Crystal & System & Method & Remark & Φ$_{bare}$ [eV] \\
\hline
bare Cu(111) & ordered monolayer of the thiol C11H25NS (R-SH → RS* + ½ H2, R = 11-aminoundecyl), 4.55 molecules per nm², 1 per cell & rev-vdW-DF2 & not checked against measurements & 5.06 \\